First-principles data

orthorhombic InScS₃ (Cmc2₁, orthorhombic) | strained cells' levels (r2SCAN, without spin-orbit coupling) | electrons' deformation potential 1.1 eV
orthorhombic Al₁₀Fe₂Th (Cmcm, orthorhombic) | r2SCAN meta-GGA | formation energy -0.29 eV per atom
Cd2Sn2AsP3 (C2), temperature: 300, mass of: Sn, mass: 72.6 | Boltzmann equation in r2SCAN, with Sn's mass set to 72.6 | share of the lattice thermal conductivity that is tunnelling between modes at 300 K by the Boltzmann equation in r2SCAN, with one element's mass changed 0.49 % | share of the heat-carrying phonons' scattering that is by four-phonon collisions at 300 K by the Boltzmann equation in r2SCAN, with one element's mass changed 13.8 % | free path beyond which half of the heat is carried at 300 K by the Boltzmann equation in r2SCAN, with one element's mass changed 314.1 nm | lattice thermal conductivity along a at 300 K by the Boltzmann equation in r2SCAN, with one element's mass changed 9.73 W/(m K) | lattice thermal conductivity along b at 300 K by the Boltzmann equation in r2SCAN, with one element's mass changed 9.11 W/(m K) | lattice thermal conductivity along c at 300 K by the Boltzmann equation in r2SCAN, with one element's mass changed 10.05 W/(m K)
hexagonal BaLiSb (P6₃/mmc, hexagonal) | r2SCAN meta-GGA | lattice thermal conductivity in its best direction at 300 K by the Boltzmann equation in r2SCAN 3.70 W/(m K)
tetragonal Y₅AsTe₄ (I4/mmm, tetragonal) | r2SCAN+rVV10 | formation energy -1.62 eV per atom
monoclinic Pb₂ScSbO₆ (lead scandium antimonate) (C2/c, monoclinic), (1 1 1) surface plane | r2SCAN meta-GGA | surface energy 0.89 J/m²
(1 0 0) tetragonal YSbP₂O₈ surface (I4̄m2, tetragonal) | r2SCAN meta-GGA | ionization energy 6.83 eV
orthorhombic La₃AsS₆ (Cmc2₁, orthorhombic) | r2SCAN+rVV10 | volume 27.0 Å³ per atom
tetragonal V₂GaO₄ (I4₁/amd, tetragonal) | r2SCAN+U | bulk modulus 206 GPa
tetragonal LiAlTe₂ (lithium aluminum telluride) (I4̄2d, tetragonal) | r2SCAN+rVV10 | volume 29.6 Å³ per atom
(0 1 0) orthorhombic PdNa₂O₂ surface (Cmc2₁, orthorhombic) | r2SCAN+rVV10 | surface energy 1.21 J/m²
orthorhombic SnMnCaO₄ (Imma, orthorhombic) | r2SCAN+U | largest atomic moment 4.26 μB | magnetisation 0.00 T | lead of parallel spins over the best other order -3 meV per magnetic atom
trigonal GaInAu₂O₄ (P3̄m1, trigonal) | r2SCAN meta-GGA | magnetic moment 0.00 μB per atom
CaScO(BO3) (Pnma) | r2SCAN meta-GGA | share of the positive part of the expansion at 300 K that modes with a negative Grüneisen parameter cancel, by r2SCAN 2 % | mean linear thermal expansion at 300 K in the full quasi-harmonic approximation by r2SCAN 10.2 10⁻⁶/K
(1 1 1) cubic Cu₃Mn surface (Pm3̄m, cubic) | r2SCAN meta-GGA | work function 4.57 eV
orthorhombic Al₂Y₅O₂ (Imma, orthorhombic) | r2SCAN, harmonic | lowest optical phonon at Γ (negative if imaginary) by r2SCAN 33 cm⁻¹ | highest phonon at Γ without the LO shift by r2SCAN 485 cm⁻¹ | lowest phonon among the waves that double the cell (negative if imaginary) by r2SCAN 17 cm⁻¹ | most imaginary phonon (negative, or 0 if there is none) by r2SCAN 0 cm⁻¹ | top of the phonon spectrum by r2SCAN 485 cm⁻¹ | mean phonon frequency by r2SCAN 202 cm⁻¹
tetragonal ZrTe₄ (P4/mcc, tetragonal), temperature: 300, grain: 50 | Boltzmann equation in PET-MAD, on a structure that the potential relaxed and DFT didn't (remark: without scattering by electrons; metallic, and in good metals electrons carry most of the heat; the lattice part leaves out scattering by electrons, so may be too high) | lattice thermal conductivity along b at 300 K by the Boltzmann equation in a learned potential 3.46 W/(m K) | lattice thermal conductivity along c at 300 K by the Boltzmann equation in a learned potential 5.84 W/(m K) | mean lattice thermal conductivity in grains of 50 nm at 300 K by the Boltzmann equation in a learned potential 1.92 W/(m K)
(1 0 2) tetragonal BeHgSe₂ surface (I4̄2d, tetragonal) | r2SCAN meta-GGA | ionization energy 5.93 eV
YAG (yttrium aluminum garnet) (Ia3̄d, cubic) | r2SCAN meta-GGA | lattice thermal conductivity in its best direction at 300 K by the Boltzmann equation in r2SCAN 9.63 W/(m K) | rise in the lattice thermal conductivity in r2SCAN at 300 K with one isotope of each element 0.62 %
tetragonal Pt₂LuSi₂ (I4/mmm, tetragonal) | r2SCAN meta-GGA | width of the hyperbolic range of photon energy 0.00 eV | chroma C* 4 | lightness L* 76 | redness a* 1 | yellowness b* 4 | least plasma energy over polarisations 4.80 eV
rhombohedral Bi₃Sc₄Se (R3̄m, rhombohedral) | r2SCAN meta-GGA | ratio of the second-greatest to the greatest of the three principal plasma energies 1 | share of sunlight that a flat surface absorbs 55 % | transmittance of daylight through a film 10 nm thick 30 % | plasmonic quality −ε1/ε2 at 633 nm 0.00 | reflectance at 633 nm 43 % | contrast of the reflectance between polarisations at 633 nm 2 points
monoclinic SnSi₂S₆ (C2/c, monoclinic) | r2SCAN+rVV10 | bulk modulus 29 GPa
monoclinic Cu₃PSe₃S (Cm, monoclinic) | an optimally tuned hybrid (PBE-based) | tuned share of exact exchange at short range 25.2 % | spread of the Wannier function that it's tuned on 3.14 Å²
Ag3HgI3 (C2/m) | r2SCAN+rVV10 | formation energy -0.16 eV per atom